rhombohedral indium gallium zinc oxide (R3m, no. 160), vanadium-for-Zn substitution, ordered model, q = +3, n_def = 1×10²⁰ cm⁻³, without phonon-carrier scattering; PBEsol (partly with r2SCAN force constants) + T-matrix and Boltzmann transport (remark: the same calculation in r2SCAN missed its lab check on dopants that give free carriers; the real, disordered material conducts heat much less well); ⟨τph-def⁻¹⟩ at 0.5 THz (mass difference only) 0.00027 ns⁻¹; ⟨τph-def⁻¹⟩ at 1 THz (mass difference only) 0.0046 ns⁻¹; ⟨τph-def⁻¹⟩ at 1.5 THz (mass difference only) 0.025 ns⁻¹; ⟨τph-def⁻¹⟩ at 2 THz (mass difference only) 0.11 ns⁻¹; ⟨τph-def⁻¹⟩ at 3 THz (mass difference only) 1.8 ns⁻¹; ⟨τph-def⁻¹⟩ at 4 THz (mass difference only) 5.4 ns⁻¹